Computed values

According to DFT (r2SCAN), PtAsP [P21/c] has an average partial charge on platinum by Bader partitioning of -0.26 e, an average partial charge on arsenic by Bader partitioning of 0.19 e and an average partial charge on phosphorus by Bader partitioning of 0.06 e. According to DFT (r2SCAN), Zr4C2Se [R-3m] has an average partial charge on zirconium by Bader partitioning of 1.44 e, an average partial charge on carbon by Bader partitioning of -2.23 e and an average partial charge on selenium by Bader partitioning of -1.27 e. According to DFT (r2SCAN), triclinic Rh₂Ni₁₃ [P1̄] has an average partial charge on nickel by Bader partitioning of 0.05 e and an average partial charge on rhodium by Bader partitioning of -0.30 e. According to DFT (r2SCAN), orthorhombic AgNa₄Cl₅ [Immm] has an average partial charge on sodium by Bader partitioning of 0.88 e, an average partial charge on silver by Bader partitioning of 0.61 e and an average partial charge on chlorine by Bader partitioning of -0.83 e. According to DFT (r2SCAN), tetragonal Ga₈RhLa₂ [P4/mmm] has an average partial charge on lanthanum by Bader partitioning of 1.25 e, an average partial charge on rhodium by Bader partitioning of -1.04 e and an average partial charge on gallium by Bader partitioning of -0.18 e. At the DFT (r2SCAN) level, tetragonal AgTiHf [P4/nmm] shows an average partial charge on hafnium by Bader partitioning of 0.47 e, an average partial charge on titanium by Bader partitioning of 0.42 e and an average partial charge on silver by Bader partitioning of -0.89 e. According to DFT (r2SCAN), BaNiRhSn2 [I-4m2] has an average partial charge on barium by Bader partitioning of 1.30 e, an average partial charge on nickel by Bader partitioning of -0.36 e, an average partial charge on rhodium by Bader partitioning of -0.84 e and an average partial charge on tin by Bader partitioning of -0.05 e. According to DFT (r2SCAN), orthorhombic PdSrS₂ [Cmcm] has an average partial charge on strontium by Bader partitioning of 1.58 e, an average partial charge on palladium by Bader partitioning of 0.29 e and an average partial charge on sulfur by Bader partitioning of -0.93 e. According to r2SCAN+U, Co6OF11 [Cm] has an average partial charge on cobalt by Bader partitioning of 1.59 e, an average partial charge on oxygen by Bader partitioning of -1.05 e and an average partial charge on fluorine by Bader partitioning of -0.77 e. At the r2SCAN+rVV10 level, cubic potassium hexabromoiridate(IV) [Fm3̄m] shows an average partial charge on potassium by Bader partitioning of 0.87 e, an average partial charge on iridium by Bader partitioning of 0.82 e and an average partial charge on bromine by Bader partitioning of -0.43 e. At the DFT (r2SCAN) level, tetragonal Zn₂TaHf₃ [P4/mmm] shows an average partial charge on hafnium by Bader partitioning of 1.01 e, an average partial charge on tantalum by Bader partitioning of -0.85 e and an average partial charge on zinc by Bader partitioning of -1.10 e. At the r2SCAN+rVV10 level, Nb2NiTe5 [Cmcm] shows an average partial charge on nickel by Bader partitioning of -0.16 e, an average partial charge on niobium by Bader partitioning of 1.29 e and an average partial charge on tellurium by Bader partitioning of -0.48 e. According to r2SCAN+U+rVV10, cubic MnTl₆Br₈ [Fm3̄m] has an average partial charge on thallium by Bader partitioning of 0.68 e, an average partial charge on manganese by Bader partitioning of 1.37 e and an average partial charge on bromine by Bader partitioning of -0.68 e. At the DFT (r2SCAN) level, monoclinic AlAu₈Cu₂ [C2/m] shows an average partial charge on copper by Bader partitioning of 0.40 e, an average partial charge on gold by Bader partitioning of -0.33 e and an average partial charge on aluminum by Bader partitioning of 1.81 e. At the DFT (r2SCAN) level, cubic SnHfEuRaO₆ [F4̄3m] shows an average partial charge on radium by Bader partitioning of 1.60 e, an average partial charge on europium by Bader partitioning of 1.61 e, an average partial charge on hafnium by Bader partitioning of 2.68 e, an average partial charge on tin by Bader partitioning of 2.57 e and an average partial charge on oxygen by Bader partitioning of -1.41 e. At the r2SCAN+rVV10 level, CsCePo2 [R-3m] shows an average partial charge on cesium by Bader partitioning of 0.74 e, an average partial charge on cerium by Bader partitioning of 1.65 e and an average partial charge on polonium by Bader partitioning of -1.20 e.